Simulation summary

Crystal & Space group & Case & Theory & γ$_{surf}$ [J/m²] \\
\hline
Ta$_{8}$Nb$_{3}$W$_{2}$(210) & P$\bar{1}$ & - & r²SCAN & 2.62 \\
Ca4RuN4 & P-1 & (01-1) surface & r²SCAN & 1.01 \\
LaScNiP$_{2}$(01$\bar{1}$3) & P$\bar{3}$m1 & no spin & r²SCAN & 1.31 \\
Sc5Cu2 & C2/c & (111) surface & r²SCAN & 1.44 \\
Mn6FeSnN2 & P4/mmm & (001) surface & r²SCAN & 0.99 \\
Zr$_{6}$AlTe$_{2}$(11$\bar{2}$0) & P$\bar{6}$2m & - & PBEsol & 1.49 \\
Ti$_{3}$Ge(100) & I$\bar{4}$ & - & r²SCAN & 1.89 \\
Sc3SiTe2 & C2/m & (10-1) surface & r²SCAN & 0.57 \\
Sc$_{2}$MnNi$_{3}$(10$\bar{1}$3) & P6$_{3}$/mmc & - & r²SCAN & 1.87 \\
Ta$_{11}$MoSi$_{24}$(11$\bar{2}$) & C2 & - & r²SCAN & 2.09 \\
Cu$_{7}$Ge(331) & Fm$\bar{3}$m & - & r²SCAN & 1.52 \\
Ir$_{8}$As$_{23}$N(001) & Pm & - & r²SCAN & 1.10 \\